- LaPt2B2C (I4/mmm): DFT-PBEsol mean atomic volume 13.2 Å³/atom